amorphous InGaZnO4 with 6.9 OH/nm², band of the bend of OH bonded to two Zn (one mode per cell) at the reacting site before the step O-H* + AlMe3 → O-AlMe2* + CH4, 1.2 nm² supercell | DFT-PBEsol (remark: not checked against measurements; one small patch, and a learned potential made the glass) | per-cell infrared absorption intensity for light polarized normal to the surface: 0.9 km/mol
(2×1) reconstruction of clean Si(001), band of the symmetric Si-C stretch of C bonded to four Si (mixed with the motion of the slab's own bonds; skeletal bend at C bonded to four Si; one mode per cell) at the reacting site after the step SiH2Cl2(g) → SiHCl2* + H* (at the two atoms of one dimer (bare Si and bare C)), 2.4 nm² supercell | DFT-PBEsol (remark: not checked against measurements; the product may have lower forms) | per-cell infrared absorption intensity for light polarized normal to the surface: 0.0 km/mol
hydroxylated (101) face of α-cristobalite SiO2 with 4.9 OH nm⁻² present as single silanols, band of the Si-O stretch of OH bonded to Si (mixed with the motion of the slab's own bonds; the higher in wavenumber of 2 such; 2 modes per cell) at the reacting site after the step O-SiMe3* + SiH2Cl2 → O-SiH2Cl* + SiMe3Cl (earlier: SiMe3(NMe2) binds at O-H and loses NMe2 as HNMe2), 1.6 nm² supercell | DFT-PBEsol (remark: not checked against measurements; the product may have lower forms) | per-cell infrared absorption intensity for light polarized normal to the surface: 21 km/mol
amorphous Si3N4 slab bearing 4.3 NH2 and 4.3 NH per square nanometer of surface, band of the antisymmetric N-H stretch of hydrogen-bonded NH2 bonded to Si (one mode per cell) at the reacting site after the step N-H* + HfCl4 → N-HfCl3* + HCl, 1.2 nm² supercell | DFT-PBEsol (remark: not checked against measurements; one small patch, and a learned potential made the glass; the product may have lower forms; rough, from few k-points) | IR intensity per cell summed over both in-plane directions: 510 km/mol
bare Mo(110), band of the symmetric Mo-Si stretch of SiH bonded to three Mo (one mode per cell) at the reacting site before the step Cl* + SiH3* → SiH3Cl (earlier: SiH3Cl dissociates at its bond to Cl), 1.1 nm² cell | rev-vdW-DF2 (remark: not checked against measurements) | per-cell infrared absorption intensity for light polarized normal to the surface: 1.4 km/mol
uncovered (0001) face of ruthenium, band of the O-C stretch of CH2 bonded to O and Ru (mixed with the wag of CH2 bonded to O and Ru; one mode per cell) at the reacting site after the step OMe* → H2C=O* + H* (earlier: OMe is adsorbed alone), 1.0 nm² supercell | r2SCAN+rVV10 (remark: not checked against measurements; the product may have lower forms) | per-cell infrared absorption intensity for light polarized normal to the surface: 2.6 km/mol
monoclinic HfO2(001) surface after amination, with 3.8 bridging NH2 per nm² and 3.8 bridging OH per nm², band of the bend of OH bonded to two Hf (the higher in wavenumber of 2 such; one mode per cell) at the reacting site after the step N-H* + SiMe3(NMe2) → N-SiMe3* + HNMe2, 1.1 nm² supercell | r2SCAN+rVV10 (remark: not checked against measurements; the product may have lower forms) | per-cell infrared absorption intensity for light polarized normal to the surface: 0.2 km/mol
bare Rh(111), band of the symmetric Rh-C stretch of CH2 bonded to C and two Rh (mixed with the skeletal bend at CH2 bonded to C and two Rh; skeletal bend at Rh bonded to C and 9 Rh; one mode per cell) at the reacting site before the step Et* + H* → C2H6 (earlier: C2H6 dissociates at a bond to H), 1.0 nm² cell | DFT-PBEsol (remark: not checked against measurements) | per-cell infrared absorption intensity for light polarized normal to the surface: 0.0 km/mol
adsorbate-free Ge(100) with tilted dimers in a p(2×2) arrangement, band of the Mo-O stretch of O bonded to Mo (one mode per cell) at the reacting site after the step MoO2Cl* → MoO2* + Cl* (earlier: MoO2Cl2 dissociates at its bond to Cl), 1.3 nm² supercell | r2SCAN+rVV10 (remark: not checked against measurements; the product may have lower forms) | per-cell infrared absorption intensity for light polarized normal to the surface: 3.7 km/mol
AlN(10-10), with one NH2 on each top Al and one H on each top N, band of the Hf-N stretch of NH bonded to Al and Hf (mixed with the Hf-N stretch of NH2 bonded to Hf; one mode per cell) at the reacting site before the step N-H* + N-Hf(NH2)3* → (N)2Hf(NH2)2* + NH3 (earlier: HfCl4 binds at N-H and loses Cl as HCl, then NH3 replaces the grafted group's Cl with NH2, releasing HCl (three times)), 0.9 nm² cell | DFT-PBEsol (remark: not checked against measurements; another conformer than in r2SCAN+rVV10; less sure, as it couples to atoms that were held; rough, from few k-points) | IR intensity per cell summed over both in-plane directions: 110 km/mol